Computed values

With DFT-r2SCAN, we obtain for orthorhombic NaTa3O6 in Immm a density of 9.30 g/cm³, an energy above competing phases of -17 meV/atom, a cohesive energy of 7.01 eV/atom and a states at Fermi level of 0.11 per eV per atom.

Calculations on Cs4Ni3RhO8 in Amm2 with DFT-r2SCAN yield a density of 4.36 g/cm³ and a cohesive energy of 4.06 eV/atom.

Calculations on orthorhombic Mn2SiSe4 in Pnma with DFT-r2SCAN yield a density of 4.69 g/cm³, an energy above competing phases of 7 meV/atom and a cohesive energy of 3.79 eV/atom. In experiments on Mn2SiSe4 (Pnma), the density is 4.66 g/cm³ (orthorhombic, X-ray density).

With r2SCAN+rVV10, we obtain for cubic Cs2NaGaBr6 in Fm-3m a density of 4.38 g/cm³, an energy above competing phases of 39 meV/atom and a cohesive energy of 3.04 eV/atom.